{"formula": "Al₂O₃ film on the Al₀.₂₅Ga₀.₇₅N(0001) substrate", "case": "O atom (bonded to 2 Al at 1.71 to 1.73 Å with an angle of 140°; 1.5 Å into the amorphous Al2O3 from the interface at the N face (000-1) of Al0.25Ga0.75N) in a stack", "xc": "HSE06 ΔSCF", "remark": "atoms' shifts narrowly missed their lab check; one small model of the interface; the glass has partly ordered", "O 1s chemical shift from the average binding energy in the bulk-like region of the amorphous Al₂O₃ [eV]": -1.32}
{"formula": "α-cristobalite SiO₂(101) surface with 4.9 single silanol groups per nm²", "case": "O atom (in C4H11O3Si; bonded to C and Si) of the adsorbed product of the step O-Si(OEt)3* + H2O → O-Si(OH)(OEt)2* + EtOH (earlier: Si(OEt)4 binds at O-H and loses OEt as EtOH), coverage 0.61 per nm²", "xc": "HSE06 ΔSCF on r2SCAN+rVV10 geometries", "remark": "not checked against measurements; the product may have lower forms", "shift in oxygen 1s binding energy from that of oxygen bonded to carbon and silicon in tetraethoxysilane vapour [eV]": 0.38}
{"formula": "rutile GeO2", "sg": "P42/mnm", "case": "Al on Ge's site next to a vacancy of O, charge -1, atom: O with 1 Al at 1.86 Å and 2 Ge at 1.87 to 1.89 Å, 1.9 Å from the defect", "xc": "PBEsol ΔSCF on r2SCAN geometries", "remark": "such values missed their lab check", "O 1s core-level shift relative to the perfect crystal [eV]": -0.50}
{"formula": "MIM structure with a monoclinic HfO₂(010) dielectric, TiN(001) electrodes and 3.7 × 10¹⁴ cm⁻² of excess O", "case": "added O atom (bonded to 5 Ti at 2.05 to 2.29 Å; 2.3 Å into the electrode from the electrode's outer plane) at interstitial O (2.3 Å into the electrode from the electrode's outer plane) in a stack", "xc": "PBEsol ΔSCF on r2SCAN geometries", "remark": "atoms' shifts narrowly missed their lab check; one small model of the interface; includes a wider rearrangement of the stack; atoms move off their sites; the shift's zero is unsure by a few tenths of an eV; includes this model's interface dipole", "O 1s core-level shift relative to the mean binding energy 3 to 5.5 Å from the metal in defect-free monoclinic HfO₂(010) [eV]": -0.16, "O 1s binding energy shift due to initial-state effects, taking as reference the mean line 3 to 5.5 Å from the metal in the defect-free monoclinic HfO₂(010) film [eV]": 0.82, "screening part of the O 1s XPS chemical shift, measured from the mean line position 3–5.5 Å away from the metal in (010)-oriented monoclinic HfO₂ with the defect absent [eV]": -0.98}
{"formula": "amorphous In-Ga-O with In:Ga = 1:1", "case": "O atom (of a hydroxyl; neighbours Ga at 1.91 Å (which has 5 O), Ga at 2.03 Å (5 O), In at 2.63 Å (7 O); H at 0.985 Å; 0.99 Å from the defect) at interstitial H (charge -1; as a hydroxyl; nearest metals Ga at 2.5 Å, Ga at 2.5 Å, Ga at 2.5 Å, In at 2.5 Å and Ga at 3.1 Å)", "xc": "r2SCAN ΔSCF", "remark": "a learned potential made the glass; metals trap two of the electrons, and in HSE06 such forms are almost never as stable as charge +1; includes a lasting rearrangement of the glass; without the cell's charged background, about 0.2 eV higher per unit of positive charge", "ΔEB(O 1s) with respect to the pristine-film O average [eV]": 1.07}
{"formula": "bare AlN(10-10) surface", "case": "O atom (in C5H7O2; bonded to C, and to Al of the surface; O-C 1.41 Å, O-surface Al 1.76 Å) of reacted acetylacetone (enol) (split into C5H7O2 (on Al and N) and H (on N)), coverage 1.08 per nm²", "xc": "r2SCAN ΔSCF on r2SCAN+rVV10 geometries", "remark": "not checked against measurements; other products may be lower", "O 1s BE shift (ref. C-bonded O in Hacac gas) [eV]": -1.86, "initial-state part of the O 1s shift (relative to O bonded to C in gaseous Hacac) [eV]": -0.76, "final-state (screening) part of the O 1s shift (relative to O bonded to C in gaseous Hacac) [eV]": -1.10}
{"formula": "a-InGaZnO₄ at a low density of 5.53 g/cm³", "case": "O atom (neighbours Ga at 1.78 Å (which has 4 O), In at 1.98 Å (4 O); 3.89 Å from the defect) at an O vacancy (charge +2; the missing O was bonded to 3 In and 1 Zn; nearest metals In at 2.2 Å, In at 2.4 Å, In at 2.8 Å, In at 3.3 Å and Zn at 3.5 Å)", "xc": "LAK ΔSCF on r2SCAN geometries", "remark": "not checked against measurements; a learned potential made the glass; includes a lasting rearrangement of the glass; without the cell's charged background, about 0.2 eV higher per unit of positive charge", "ΔEB(O 1s) with respect to the pristine-film O average [eV]": -0.72}
{"formula": "Al-doped HfO2/SiO2 on Si(001)", "case": "O atom (bonded to 1 Si at 1.60 Å and 1 Al at 1.80 Å with an angle of 141°; 0.7 Å into the amorphous HfO2 from the SiO2/HfO2 interface nearest the channel's upper face) in a stack", "xc": "HSE06 ΔSCF", "remark": "atoms' shifts narrowly missed their lab check; one small model of the interface; includes this model's interface dipole", "O 1s core-level shift relative to the mean binding energy inside the amorphous SiO₂ on the channel's top face [eV]": -0.52}
{"formula": "In-Ga-Zn oxide (amorphous, 3:1:1 metal atomic ratio)", "case": "O atom (neighbours Zn at 1.95 Å (which has 4 O), Zn at 1.96 Å (4 O), Zn at 2.05 Å (4 O), In at 2.23 Å (6 O); 2.9 Å from the defect) at an O vacancy (charge +2; the missing O was bonded to 2 In and 2 Zn; nearest metals In at 2.0 Å, Zn at 2.3 Å, Zn at 2.3 Å, In at 3.0 Å and Zn at 3.4 Å)", "xc": "LAK ΔSCF on r2SCAN geometries", "remark": "not checked against measurements; a learned potential made the glass; includes a lasting rearrangement of the glass; without the cell's charged background, about 0.2 eV higher per unit of positive charge", "ΔEB(O 1s) with respect to the pristine-film O average [eV]": 0.51}
{"formula": "In-Ga-Zn oxide (amorphous, 2:1:2 metal atomic ratio)", "case": "O atom (of a hydroxyl; neighbours Ga at 1.90 Å (which has 4 O), Zn at 2.06 Å (4 O), Zn at 2.24 Å (5 O); H at 1.008 Å; 1.01 Å from the defect) at interstitial H (charge -1; as a hydroxyl; nearest metals Zn at 2.3 Å, Ga at 2.5 Å, Ga at 2.5 Å, Zn at 2.6 Å and Zn at 2.8 Å)", "xc": "LAK ΔSCF on r2SCAN geometries", "remark": "a learned potential made the glass; metals trap two of the electrons, and in HSE06 such forms are almost never as stable as charge +1; without the cell's charged background, about 0.2 eV higher per unit of positive charge", "ΔEB(O 1s) with respect to the pristine-film O average [eV]": 1.42}
{"formula": "rock-salt MgO", "case": "boron–hydrogen defect pair (B_Mg–Hᵢ), charge 0, atom: O with 5 Mg at 1.95 to 2.07 Å, 2.1 Å from the defect", "xc": "r2SCAN ΔSCF", "remark": "such values missed their lab check", "O 1s core-level shift relative to the perfect crystal [eV]": -0.94, "initial-state contribution to the O 1s core-level shift relative to the perfect crystal [eV]": -1.00, "final-state relaxation contribution to the O 1s BE shift from the perfect-lattice value [eV]": 0.06}
{"formula": "non-crystalline HfO₂ carrying 6.7 OH per nm² of surface", "case": "O atom (bonded to C, and to Hf of the surface) of intact adsorbed EtCOOH, coverage 0.84 per nm²", "xc": "r2SCAN ΔSCF on r2SCAN+rVV10 geometries", "remark": "not checked against measurements; one small patch, and a learned potential made the glass", "core-level O 1s binding-energy shift (relative to O bonded to C in gaseous EtCOOH) [eV]": -0.74, "initial-state part of the O 1s shift (relative to O bonded to C in gaseous EtCOOH) [eV]": 0.85, "final-state (screening) part of the O 1s shift (relative to O bonded to C in gaseous EtCOOH) [eV]": -1.59}